{"compound": "tin(II) tetrafluoroborate (Sn(BF₄)₂)", "space_group": "C2/m", "method": "HSE06", "calculated bandgap [eV]": 6.33}
{"compound": "Pd₂Ni₃", "space_group": "R3̄m", "method": "r²SCAN", "remark": "metallic, and in good metals electrons carry most of the heat", "Pugh ratio (K/G)": 2.37, "longitudinal elastic wave velocity (vl) [km s⁻¹]": 5.34, "transverse speed of sound [km s⁻¹]": 2.77, "mean acoustic wave velocity [km s⁻¹]": 3.10, "Debye temperature θD [K]": 397, "amorphous limit of the lattice thermal conductivity [W m⁻¹ K⁻¹]": 1.1}
{"compound": "Ag₆Mg₂Ca₃", "space_group": "Im3̄m", "method": "r²SCAN", "N_3d(EF) of Ca in states/(eV·Ca atom)": 0.48, "N_4d(EF) of Ag in states/(eV·Ag atom)": 0.033}
{"compound": "BiLiKCs", "space_group": "R3m", "method": "r2SCAN+rVV10", "average volume per atom [Å3/atom]": 41.8}
{"compound": "In₃RhMgY", "space_group": "Pmma", "method": "r²SCAN", "optical reflectivity R at 450 nm [%]": 56, "optical reflectivity R at 550 nm [%]": 62, "optical reflectivity R at 633 nm [%]": 60, "optical reflectivity R at 650 nm [%]": 59}
{"compound": "PbRbCsSe₂", "space_group": "C2/m", "method": "r2SCAN+rVV10", "NN Pb–Se separation [angstrom]": 2.69, "NN Rb–Se separation [angstrom]": 3.30, "NN Cs–Se separation [angstrom]": 3.48}
{"compound": "In₃ZrHf₂", "space_group": "Cmmm", "method": "r²SCAN", "average volume per atom [Å3/atom]": 21.5}
{"compound": "NbB₅O₁₀", "space_group": "P2₁/c", "method": "r²SCAN", "average volume per atom [Å3/atom]": 13.1}
{"compound": "defect chalcopyrite mercury gallium selenide", "method": "r2SCAN+rVV10", "energy spacing of the two uppermost valence bands [eV]": 0.00}
{"compound": "PdLaGeP", "space_group": "P4/nmm", "method": "r²SCAN", "mean imaginary part of the interband dielectric function from 800 to 2500 nm": 9.1}
{"compound": "AlPt₃Hf", "space_group": "C2/m", "method": "r²SCAN", "average volume per atom [Å3/atom]": 16.4}
{"compound": "Mg6Co16Si7", "space_group": "Fm-3m", "method": "r²SCAN", "average volume per atom [Å3/atom]": 12.2}
{"compound": "ScCa₂SbO₆", "space_group": "C2/m", "method": "r²SCAN", "Vzz(Ca) [×10²¹ V/m²]": -2.74, "asymmetry parameter of the electric field gradient at Ca": 0.47, "magnitude of CQ(Ca) [MHz]": 2.70, "highest Ca NQR frequency [MHz]": 0.565, "Vzz(Sc) [×10²¹ V/m²]": -0.97, "asymmetry parameter of the electric field gradient at Sc": 0.47}
{"compound": "layered perovskite Ti₃La₂Na₂O₁₀", "method": "r²SCAN", "mean net atomic charge of Na from Bader analysis [e]": 0.89, "mean net atomic charge of La from Bader analysis [e]": 2.18, "mean net atomic charge of Ti from Bader analysis [e]": 2.30, "mean net atomic charge of O from Bader analysis [e]": -1.30}
{"compound": "C₇H₁₂Li₂O₁₁S", "space_group": "P1̄", "method": "r2SCAN+rVV10", "Pugh ratio (K/G)": 1.98, "longitudinal elastic wave velocity (vl) [km s⁻¹]": 5.08, "transverse speed of sound [km s⁻¹]": 2.79, "mean acoustic wave velocity [km s⁻¹]": 3.11, "Debye temperature θD [K]": 450, "amorphous limit of the lattice thermal conductivity [W m⁻¹ K⁻¹]": 1.4}
{"compound": "PbEuLi₂", "space_group": "Fm3̄m", "method": "r²SCAN", "absolute value of the spin moment μS at the Eu site (SOC included) [μ_B]": 6.89}